Simulation summary

- LaAuAs2 [P4/nmm]: DFT-r2SCAN magnetization M 0.00 μ_B/atom
- sulfur hexachloride (SCl6) [R3m]: rev-vdW-DF2 magnetization M 0.00 μ_B/atom
- KAgPtF6 [F-43m]: DFT-r2SCAN magnetization M 0.00 μ_B/atom
- GdIr2Pt3 [P6/mmm]: DFT-r2SCAN magnetization M 1.15 μ_B/atom
- Y3Pt2Si [Pnma]: DFT-r2SCAN magnetization M 0.00 μ_B/atom
- FePt2Al3 [P-3m1]: DFT-r2SCAN magnetization M 0.00 μ_B/atom
- Ta2Ni3 [P4/mmm]: DFT-r2SCAN magnetization M 0.00 μ_B/atom
- Zr3B4H3 [R-3m]: DFT-PBE magnetization M 0.00 μ_B/atom
- Ni5Be4P [C2/m]: DFT-r2SCAN magnetization M 0.00 μ_B/atom
- LiScGe [P-62m]: DFT-r2SCAN magnetization M 0.00 μ_B/atom
- Ta2TeSe2S [P3m1]: rev-vdW-DF2 magnetization M 0.00 μ_B/atom
- EuZn2Si2 [I4/mmm]: DFT-r2SCAN magnetization M 1.39 μ_B/atom